| Formula | Symmetry | Functional | Result |
|---|---|---|---|
| Eu2PdH6 | I4/mmm | DFT-r2SCAN | first-neighbor distance r(Pd–H) 1.70 Å; first-neighbor distance r(Eu–H) 2.35 Å |
| CaMg4Rh | No. 51 | DFT-r2SCAN | first-neighbor distance r(Mg–Rh) 2.63 Å; first-neighbor distance r(Ca–Rh) 2.97 Å |
| P4TaV | No. 8 | DFT-r2SCAN | first-neighbor distance r(P–P) 2.21 Å; first-neighbor distance r(V–P) 2.44 Å; first-neighbor distance r(Ta–P) 2.56 Å |
| TlTiVF6 | C2/c | r2SCAN+U | first-neighbor distance r(Ti–F) 1.98 Å; first-neighbor distance r(V–F) 2.08 Å; first-neighbor distance r(Tl–F) 2.78 Å |
| C8H8O4W | Aea2 | r2SCAN+rVV10 | first-neighbor distance r(H–C) 1.08 Å; first-neighbor distance r(C–O) 1.15 Å; first-neighbor distance r(W–C) 2.04 Å |
| Ho6O12W | No. 148 | DFT-r2SCAN | first-neighbor distance r(W–O) 1.94 Å; first-neighbor distance r(Ho–O) 2.17 Å |
| Co2MnZn | No. 44 | DFT-r2SCAN | first-neighbor distance r(Co–Co) 2.37 Å; first-neighbor distance r(Co–Zn) 2.50 Å; first-neighbor distance r(Mn–Co) 2.52 Å |
| C15H18NOP | No. 4 | r2SCAN+rVV10 | first-neighbor distance r(H–N) 1.01 Å; first-neighbor distance r(C–H) 1.08 Å; first-neighbor distance r(C–N) 1.36 Å; first-neighbor distance r(C–O) 1.36 Å; first-neighbor distance r(C–C) 1.38 Å; first-neighbor distance r(H–P) 1.42 Å |
| ScCo2P2 | P4/nmm | DFT-r2SCAN | first-neighbor distance r(Co–P) 2.17 Å; first-neighbor distance r(Sc–P) 2.87 Å |
| O4Sr2V | No. 14 | r2SCAN+U | first-neighbor distance r(V–O) 1.76 Å; first-neighbor distance r(Sr–O) 2.43 Å |
| GeLiPtY | No. 216 | DFT-r2SCAN | first-neighbor distance r(Li–Ge) 2.82 Å; first-neighbor distance r(Li–Y) 2.82 Å; first-neighbor distance r(Y–Pt) 2.82 Å |
| Na3O6Sr2U | No. 12 | r2SCAN+U | first-neighbor distance r(U–O) 2.17 Å; first-neighbor distance r(Na–O) 2.43 Å; first-neighbor distance r(Sr–O) 2.50 Å |
| Sr3Ir2In3 | Cmcm | DFT-r2SCAN | first-neighbor distance r(Ir–In) 2.69 Å; first-neighbor distance r(Sr–In) 3.24 Å; first-neighbor distance r(Sr–Ir) 3.33 Å |
| C9H12O3 | No. 2 | r2SCAN+rVV10 | first-neighbor distance r(C–H) 1.09 Å; first-neighbor distance r(C–O) 1.21 Å |
| MgNi15Sn4 | No. 123 | DFT-r2SCAN | first-neighbor distance r(Mg–Ni) 2.55 Å; first-neighbor distance r(Ni–Ni) 2.55 Å; first-neighbor distance r(Ni–Sn) 2.59 Å |
| Ca5In6 | No. 71 | DFT-r2SCAN | first-neighbor distance r(In–In) 2.98 Å; first-neighbor distance r(Ca–In) 3.17 Å |
| BaGaNi | No. 12 | r2SCAN+rVV10 | first-neighbor distance r(Ni–Ga) 2.40 Å; first-neighbor distance r(Ba–Ni) 3.00 Å |
| YSc3Ga2 | Pmc21 | DFT-r2SCAN | first-neighbor distance r(Sc–Ga) 2.74 Å; first-neighbor distance r(Y–Ga) 3.05 Å |
| Cl6Fr2LiSb | No. 225 | r2SCAN+rVV10 | first-neighbor distance r(Li–Cl) 2.59 Å; first-neighbor distance r(Sb–Cl) 2.65 Å; first-neighbor distance r(Fr–Cl) 3.71 Å |
| ZrAgGa | P-62m | DFT-r2SCAN | first-neighbor distance r(Ag–Ga) 2.62 Å; first-neighbor distance r(Zr–Ga) 2.87 Å |
| BiKO6RaTe | No. 129 | DFT-r2SCAN | first-neighbor distance r(Te–O) 1.93 Å; first-neighbor distance r(Bi–O) 2.18 Å; first-neighbor distance r(Ra–O) 3.00 Å; first-neighbor distance r(K–O) 3.01 Å |
| Ga2GeS4 | Cccm | DFT-r2SCAN | first-neighbor distance r(Ga–S) 2.27 Å; first-neighbor distance r(Ge–S) 2.92 Å |
| CsRbPtH2 | R3m | r2SCAN+rVV10 | first-neighbor distance r(Pt–H) 1.65 Å; first-neighbor distance r(Rb–H) 2.84 Å; first-neighbor distance r(Cs–H) 2.95 Å |
| Y5Sn3 | P63/mcm | DFT-r2SCAN | first-neighbor distance r(Y–Sn) 3.08 Å |